DFT results

r2SCAN+rVV10 gives the (100) surface of NbOCl3 (P-421m) a surface energy of 0.23 J/m². PBEsol predicts that silicon (111) functionalized with a 2:1 mixed monolayer of chlorine and CN (remark: counted from the hydrogen-terminated face) has an induced surface stress Δσs of -0.141 N/m. r2SCAN+rVV10 gives BrGdS (Pmmn) an exfoliation energy of 13.2 meV/Å^2 and an exfoliation energy per unit area without the van der Waals term of 2.0 meV/Å^2. HSE06, with the vacuum from r2SCAN+rVV10 predicts that the (0001) Cu3S2Tl surface (P-3m1) has an IP (HSE06) of 5.17 eV and a depth of the HSE06 conduction band edge below the vacuum level at the most stable surface of 3.58 eV. VASP (PBEsol) predicts that GaP:Be (N_Be = 10^17 cm⁻³, T_growth = 900 °C, anion share = 0) has a log₁₀ of the hole density in cm⁻³ of 16.98, an acceptor ionization energy EA of 0.0392 eV, a log10 of the solubility limit in cm⁻³ of 19.99 and a supersaturation expressed as a chemical potential difference of -1.11 eV. r2SCAN predicts that an interstitial hydrogen atom (H(i)) in α-Si2Th has a binding energy of a single interstitial H atom of -0.42 eV, a V(host + one H atom) − V(host) of 0.2 Å3 and a change in total magnetization of the cell upon insertion of one H atom of 0.00 μ_B. Our DFT code (PBEsol) gives GaN: GaN with 1 Si added and 2 Ga removed, in charge state −2, structure bf1947 a relative energy (starting structure = 0) of -0.56 eV. VASP (PBEsol with hybrid band edges) predicts that 675 °C-annealed WS2 with a MoS2 content of 20% and tantalum doping of 10^16.8 cm⁻³ (growth conditions: 800 °C, anion share 1, 10^−4 bar hydrogen) (remark: hydrogen from H2 or its compound with the anion, whichever gives it the lower chemical potential) has a log₁₀ of the hole density in cm⁻³ of 16.09 and a supersaturation expressed as a chemical potential difference of -1.19 eV.